First-principles data

fluorine-passivated Si(100)-2×1 surface with a single F on every dimer atom, surface F atom (bonded to Si, and to Al of the adsorbate; level with the adsorbate-free surface's top heavy atom) beside reacted AlMe3 (split into C2H6AlF (with F from the slab, on F) and CH3 (on Si)), adsorbed at an areal density of 0.85/nm² / HSE06 ΔSCF on r2SCAN+rVV10 geometries (remark: its lab check passed, but had no case like this; other products may be lower) / BE(F 1s) relative to E_vac of the surface prior to adsorption (single-line experimental calibration): 692.91 eV
amorphous Al2O3 with 7.2 F atoms/nm², surface F atom (bonded to Al, and to Hf of the adsorbate; 0.2 Å below the adsorbate-free surface's top heavy atom) beside intact adsorbed HfCl4, adsorbed at an areal density of 0.90/nm² / HSE06 ΔSCF on r2SCAN+rVV10 geometries (remark: its lab check passed, but had no case like this; one small patch, and a learned potential made the glass; the surface is metastable, as it has a lower form; at best metastable, as a reacted form is lower) / BE(F 1s) relative to E_vac of the surface prior to adsorption (single-line experimental calibration): 692.56 eV
surface-fluorinated (-111)-oriented monoclinic HfO2 (fluorine areal density 18.3 nm⁻²), surface F atom (bonded to Hf; 0.5 Å below the adsorbate-free surface's top heavy atom) beside intact adsorbed MeOH, adsorbed at an areal density of 0.76/nm² / PBEsol ΔSCF on r2SCAN+rVV10 geometries (remark: its lab check passed, but had no case like this; the surface is metastable, as it has a lower form; a bond of the surface opens) / BE(F 1s) relative to E_vac of the surface prior to adsorption (single-line experimental calibration): 691.08 eV
dried amorphous SiO2, with strained, exposed Si and 1.4 free OH per nm², F atom (bonded to Si of the surface) of reacted BF3 (split into BF2 (on O) and F (on Si)), coverage 0.69 per nm² / r2SCAN ΔSCF on r2SCAN+rVV10 geometries (remark: its lab check passed, but had no case like this; one small patch, and a learned potential made the glass; the surface is metastable, as it has a lower form; other products may be lower) / BE(F 1s) relative to E_vac of the surface prior to adsorption (single-line experimental calibration): 692.74 eV
OH-terminated anatase TiO2(001) (4.7 terminal OH nm⁻²), F atom (in C2F3O2; bonded to C; one of 3 alike) of the adsorbed product of the step OH* + CF3COOH → O2CCF3* + H2O, adsorbed at an areal density of 0.78/nm² / HSE06 ΔSCF on r2SCAN+rVV10 geometries (remark: its lab check passed, but had no case like this; the real surface's full reconstruction is left out; the product may have lower forms) / BE(F 1s) relative to E_vac of the surface prior to adsorption (single-line experimental calibration): 693.43 eV
clean Ir(111), F atom (in F3S; bonded to S; one of 3 alike) of reacted SF6 (split into F3S (on Ir) and 3 × F (on Ir)), adsorbed at an areal density of 0.98/nm² / RPBE ΔSCF on r2SCAN+rVV10 geometries (remark: its lab check passed, but had no case like this; other products may be lower) / binding energy E_b of the fluorine 1s level with respect to the Fermi energy after calibration to one experimental line: 686.42 eV
bare (110) face of RuAl, F atom (bonded to Mo, and to Ru of the surface) of intact adsorbed MoF6, adsorbed at an areal density of 1.00/nm² / PBEsol ΔSCF on r2SCAN+rVV10 geometries (remark: its lab check passed, but had no case like this; partly dissociated, with a bond stretched by over 18%; at best metastable, as a reacted form is lower) / binding energy E_b of the fluorine 1s level with respect to the Fermi energy after calibration to one experimental line: 684.40 eV
pristine NiSi(010) in the Pnma setting with b as the smallest lattice parameter, F atom (bonded to Mo, and to Si of the surface; one of 2 alike) of intact adsorbed MoF6, adsorbed at an areal density of 0.89/nm² / PBEsol ΔSCF on r2SCAN+rVV10 geometries (remark: its lab check passed, but had no case like this; the thin slab distorts; the surface is metastable, as it has a lower form; partly dissociated, with a bond stretched by over 18%; at best metastable, as a reacted form is lower) / binding energy E_b of the fluorine 1s level with respect to the Fermi energy after calibration to one experimental line: 686.00 eV
bare W(110), F atom (bonded to C, and to W of the surface) of intact adsorbed hexafluoroacetylacetone (enol), coverage 0.88 per nm² / PBEsol ΔSCF on r2SCAN+rVV10 geometries (remark: its lab check passed, but had no case like this) / binding energy E_b of the fluorine 1s level with respect to the Fermi energy after calibration to one experimental line: 687.26 eV
gaseous boron trifluoride (BF3), F atom (bonded to B; one of 3 alike), free molecule / PBEsol ΔSCF on r2SCAN+rVV10 geometries / F 1s BE (vs. E_vac, one-point calibration to experiment): 694.79 eV / F 1s binding energy minus that of F bonded to H in gaseous HF: 0.48 eV
InGaZnO4 (amorphous, 6.9 surface OH per nm²), F atom (bonded to B; one of 2 alike) of intact adsorbed BF3, adsorbed at an areal density of 0.86/nm² / PBEsol ΔSCF on r2SCAN+rVV10 geometries (remark: its lab check passed, but had no case like this; one small patch, and a learned potential made the glass; the surface is metastable, as it has a lower form; partly dissociated, with a bond stretched by over 18%; a bond of the surface opens) / BE(F 1s) relative to E_vac of the surface prior to adsorption (single-line experimental calibration): 690.76 eV
bare monoclinic ZrO2(-111), F atom (bonded to C; one of 5 alike) of intact adsorbed hexafluoroacetylacetone (enol), coverage 0.75 per nm² / r2SCAN ΔSCF on r2SCAN+rVV10 geometries (remark: its lab check passed, but had no case like this; at best metastable, as a reacted form is lower) / BE(F 1s) relative to E_vac of the surface prior to adsorption (single-line experimental calibration): 693.12 eV
gaseous sulfur tetrafluoride (SF4), F atom (bonded to S; F-S 1.66 Å; one of 2 alike), free molecule / HSE06 ΔSCF on r2SCAN+rVV10 geometries / F 1s BE (vs. E_vac, one-point calibration to experiment): 692.75 eV / F 1s binding energy minus that of F bonded to H in gaseous HF: -1.56 eV
clean Mo(110), F atom (in F4Mo; bonded to Mo) of reacted MoF6 (split into F4Mo (on Mo) and 2 × F (on Mo)), adsorbed at an areal density of 0.89/nm² / PBEsol ΔSCF on r2SCAN+rVV10 geometries (remark: its lab check passed, but had no case like this; other products may be lower) / binding energy E_b of the fluorine 1s level with respect to the Fermi energy after calibration to one experimental line: 683.91 eV
clean Ru(0001), F atom (in F3W; bonded to W, and to Ru of the surface; one of 2 alike) of the adsorbed product of the step WF4* → WF3* + F* (earlier: WF6 dissociates at its bond to F, then the fragment gives F to the face), adsorbed at an areal density of 0.99/nm² / PBEsol ΔSCF on r2SCAN+rVV10 geometries (remark: its lab check passed, but had no case like this; the product may have lower forms) / binding energy E_b of the fluorine 1s level with respect to the Fermi energy after calibration to one experimental line: 684.21 eV
SiO2 on Si(001), added F atom (bonded to 1 Si at 1.58 Å; 2.7 Å into the amorphous SiO2 from the interface) at a Si dangling bond (backed by three O) with added F (charge 0; 2.9 Å into the amorphous SiO2 from the interface) in a stack / HSE06 ΔSCF (remark: atoms' shifts narrowly missed their lab check; one small model of the interface) / F 1s binding energy relative to the Si valence band maximum, calibrated to one experimental peak: 686.64 eV
bare (110) face of NiAl, F atom (bonded to 2 Al of the surface; one of 2 alike) of reacted F2 (split into 2 × F (on Al)), adsorbed at an areal density of 1.08/nm² / r2SCAN ΔSCF on r2SCAN+rVV10 geometries (remark: its lab check passed, but had no case like this; other products may be lower) / binding energy E_b of the fluorine 1s level with respect to the Fermi energy after calibration to one experimental line: 684.95 eV
amorphous SiO2 between Ru(0001) electrodes with 1.1 more O per nm², added F atom (bonded to 1 Si at 1.61 Å and 1 Ru at 2.42 Å with an angle of 113°; 2.4 Å into the amorphous SiO2 from the electrode's outer plane) at F on O's site (2.4 Å into the amorphous SiO2 from the electrode's outer plane) in a stack / PBEsol ΔSCF on r2SCAN geometries (remark: atoms' shifts narrowly missed their lab check; one small model of the interface; the oxide's binding energies are probably too high) / binding energy of the fluorine 1s core level from the Fermi energy, calibrated using one experimental line: 686.23 eV
F-covered AlN(0001) (3 F per 4 topmost Al), surface F atom (bonded to 2 Al; 0.5 Å below the surface's top heavy atom; one of 6 alike) / HSE06 ΔSCF on r2SCAN+rVV10 geometries (remark: its lab check passed, but had no case like this; the slab has an unscreened polarization field) / F 1s BE (vs. E_vac, one-point calibration to experiment): 692.06 eV
clean Cu(111), F atom (bonded to Ta; F-Ta 1.88 Å; one of 4 alike) of intact adsorbed TaF5, adsorbed at an areal density of 1.14/nm² / PBEsol ΔSCF on r2SCAN+rVV10 geometries (remark: its lab check passed, but had no case like this) / binding energy E_b of the fluorine 1s level with respect to the Fermi energy after calibration to one experimental line: 684.77 eV
adsorbate-free CoSi2(111) cut to expose an intact Si-Co-Si sandwich layer, F atom (bonded to Si of the surface) of reacted CF2 (split into CF (on Co and Si) and F (on Si)), adsorbed at an areal density of 0.91/nm² / RPBE ΔSCF on r2SCAN+rVV10 geometries (remark: its lab check passed, but had no case like this; other products may be lower) / binding energy E_b of the fluorine 1s level with respect to the Fermi energy after calibration to one experimental line: 685.09 eV
amorphous Si3N4 with 4.3 NH2 and 4.3 NH per nm², F atom (bonded to Si of the surface) of reacted MoF6 (split into F5Mo (on N) and F (on Si)), coverage 0.86 per nm² / PBEsol ΔSCF on r2SCAN+rVV10 geometries (remark: its lab check passed, but had no case like this; one small patch, and a learned potential made the glass; the surface is metastable, as it has a lower form; other products may be lower) / BE(F 1s) relative to E_vac of the surface prior to adsorption (single-line experimental calibration): 690.19 eV
bare TiN(100), F atom (bonded to Ti of the surface; one of 2 alike) of reacted octafluorocyclobutane (split into C4F6 (on Ti) and 2 × F (on Ti)), coverage 0.86 per nm² / r2SCAN ΔSCF on r2SCAN+rVV10 geometries (remark: its lab check passed, but had no case like this; other products may be lower) / binding energy E_b of the fluorine 1s level with respect to the Fermi energy after calibration to one experimental line: 684.01 eV